DFT results

At the PBE level, lead replacing indium (Pb_In) in rhombohedral indium oxide (site fraction 1/12) (remark: doubtful) shows a net spin magnetization integrated over the cell of 0.400 Bohr magnetons and a maximum local spin moment of 0.092 Bohr magnetons. At the PBE level, cerium replacing indium (Ce_In) in InO3Sc (No. 161) (site fraction 1/8) (remark: doubtful: the moment doesn't fit the electron count, so bands are partly filled on this k-mesh) shows a net spin magnetization integrated over the cell of 0.845 Bohr magnetons and a maximum local spin moment of 0.687 Bohr magnetons. According to PBEsol, a neutral In vacancy in InScN2 (P3m1) (36-atom cell) has a net spin magnetization integrated over the cell of 3 Bohr magnetons and a maximum local spin moment of 0.435 Bohr magnetons. According to PBEsol, a neutral antimony-on-indium antisite defect (Sb_In) (site 6 of 6) in AsIn6Sb5 (No. 156) (periodic cell with 36 atoms) (remark: doubtful) has a net spin magnetization integrated over the cell of 0.445 Bohr magnetons and a maximum local spin moment of 0.044 Bohr magnetons. According to LAK, bismuth replacing selenium (Bi_Se) (site 4 of 4) in ordered In0.25Ga0.75Se (No. 156) (site fraction 1/16) (remark: doubtful) has a net spin magnetization integrated over the cell of 0.333 Bohr magnetons and a maximum local spin moment of 0.057 Bohr magnetons. At the PBE level, neutral oxygen in an interstitial position (O_i) in F8MgMn3 (No. 71) (periodic cell with 24 atoms) shows a net spin magnetization integrated over the cell of 9.999 Bohr magnetons. At the PBEsol level, a neutral tantalum-on-germanium antisite defect (Ta_Ge) in GeLiO5Ta (No. 15) (periodic cell with 32 atoms) shows a net spin magnetization integrated over the cell of 0.999 Bohr magnetons and a maximum local spin moment of 0.252 Bohr magnetons. At the vdW-DF-C09 level, Pb substituting for In in a sheet of InGaSe2 (1 in 9) (remark: doubtful) shows a net spin magnetization integrated over the cell of 0.500 Bohr magnetons and a maximum local spin moment of 0.113 Bohr magnetons. At the PBE level, the neutral phosphorus self-interstitial (P_i) in Al5GaP6 (No. 21) (periodic cell with 24 atoms) (remark: doubtful) shows a net spin magnetization integrated over the cell of 0.404 Bohr magnetons and a maximum local spin moment of 0.058 Bohr magnetons. At the PBE+D3 level, a neutral magnesium monovacancy (V_Mg) in CdMgO6Sn2 (No. 146) (periodic cell with 40 atoms) shows a net spin magnetization integrated over the cell of 2 Bohr magnetons and a maximum local spin moment of 0.181 Bohr magnetons. According to LDA, indium replacing tin (In_Sn) (site 3 of 5) in CdS6Sn5 (No. 6) (site fraction 1/10) (remark: doubtful) has a net spin magnetization integrated over the cell of 0.432 Bohr magnetons and a maximum local spin moment of 0.080 Bohr magnetons. According to PBE, a neutral hydrogen monovacancy (V_H) (11-fold site) in cotunnite-type calcium hydride (No. 62) (periodic cell with 48 atoms) has a net spin magnetization integrated over the cell of 1 Bohr magnetons and a maximum local spin moment of 0.030 Bohr magnetons. At the PBEsol level, a neutral Sc vacancy (site 2 of 2) in LaSc2BiO6 (R3) (30-atom cell) shows a net spin magnetization integrated over the cell of 1 Bohr magnetons and a maximum local spin moment of 0.166 Bohr magnetons. At the HSE06 level, nickel replacing manganese (Ni_Mn) in Mg3MnO4 (No. 12) (site fraction 1/6) shows a net spin magnetization integrated over the cell of 3 Bohr magnetons and a maximum local spin moment of 4.209 Bohr magnetons. At the PBE level, strontium replacing lanthanum (Sr_La) in LaLuO2S (No. 156) (at a (0001) biaxial strain of +1.5% (ordered structure's axes), site fraction 1/7) shows a net spin magnetization integrated over the cell of 0.999 Bohr magnetons and a maximum local spin moment of 0.148 Bohr magnetons. At the PBEsol level, tellurium replacing chlorine (Te_Cl) (8-fold site) in Cl4Cs6O (No. 167) (site fraction 1/16) shows a net spin magnetization integrated over the cell of 1 Bohr magnetons and a maximum local spin moment of 0.234 Bohr magnetons. According to WC, selenium replacing chlorine (Se_Cl) in CdCl2-type nickel chloride (doped with 12.5% selenium and biaxially strained by -2% in the (0001) plane) has a net spin magnetization integrated over the cell of 6.996 Bohr magnetons and a maximum local spin moment of 1.429 Bohr magnetons. At the LDA level, a neutral Mo vacancy in WMoSeTe3 (P3m1) (24-atom cell) (remark: doubtful: the moment doesn't fit the electron count, so bands are partly filled on this k-mesh) shows a net spin magnetization integrated over the cell of 1.107 Bohr magnetons and a maximum local spin moment of 0.198 Bohr magnetons. At the PBE+U level, gallium replacing silicon (Ga_Si) in nickel orthosilicate (No. 227) (25% Ga-doped) shows a net spin magnetization integrated over the cell of 15 Bohr magnetons and a maximum local spin moment of 1.716 Bohr magnetons. According to PBEsol, a neutral Rb vacancy in CsRbSnBr6 (F-43m) (36-atom cell) has a net spin magnetization integrated over the cell of 0.958 Bohr magnetons and a maximum local spin moment of 0.031 Bohr magnetons. At the PBE+D3(BJ) level, phosphorus replacing selenium (P_Se) in Mg4SSeTe2 (No. 6) (site fraction 1/4) (remark: doubtful) shows a net spin magnetization integrated over the cell of 0.435 Bohr magnetons and a maximum local spin moment of 0.180 Bohr magnetons. According to LDA, a neutral gallium monovacancy (V_Ga) (site 1 of 5) in ordered In0.375Ga0.625N (No. 156) (periodic cell with 48 atoms) has a net spin magnetization integrated over the cell of 2.969 Bohr magnetons and a maximum local spin moment of 0.710 Bohr magnetons. According to LDA, iodine replacing tellurium (I_Te) (next to 3 Mn) in Bi2MnTe4 (No. 166) (site fraction 1/16) (remark: doubtful: the moment doesn't fit the electron count, so bands are partly filled on this k-mesh) has a net spin magnetization integrated over the cell of 19.53 Bohr magnetons and a maximum local spin moment of 4.055 Bohr magnetons. At the PBEsol level, a neutral indium monovacancy (V_In) (next to 1 As and 3 Sb) in As3Ga2In3Sb2 (No. 8) (periodic cell with 30 atoms) (remark: doubtful) shows a net spin magnetization integrated over the cell of 0.332 Bohr magnetons and a maximum local spin moment of 0.036 Bohr magnetons.